Formula; Symmetry; Method; Mean density of states in a window of roughly ±0.4 eV centred on EF [states/eV per atom]; Spin polarization P close to the Fermi level [%]; Maximum local spin moment [μB]
CoFe6Ni7; P4/mmm; BEEF-vdW; 0.797; -45.67; 2.585